Simulation summary

| Crystal | Case | Method | Remark | Result |
|---|---|---|---|---|
| bare monoclinic HfO2(001) | C atom (bonded to H, 2 C and Ru; one of 8 alike) of intact adsorbed RuCp2, coverage 0.95 per nm² | r²SCAN on r²SCAN+rVV10 geometries | the surface is metastable, as it has a lower form; a bond of the surface opens | ground-state QTAIM charge of C -0.13 e; Bader charge on C in the core-hole state, including the charge of the hole -1.19 e; ΔN<sub>Bader</sub> of the adsorbate (core-hole state minus ground state, overestimates charge transfer) 0.11; range (max − min) of C 1s shifts over like atoms in the initial-state approximation 0.13 eV |
| (101) surface of α-cristobalite SiO<sub>2</sub> bearing 2.4 trimethylsiloxy and 2.4 OH groups per square nanometer | surface C atom (bonded to 3 H, and to C of the adsorbate; 1.3 Å below the adsorbate-free surface's top heavy atom) beside reacted C2H2 (turned into C3H5 (with CH3 from the slab, on Si)), surface concentration Γ = 0.61 nm⁻² | r²SCAN on r²SCAN+rVV10 geometries | one of several forms of this termination; other products may be lower | ground-state QTAIM charge of C -0.02 e; Bader charge on C in the core-hole state, including the charge of the hole -1.15 e |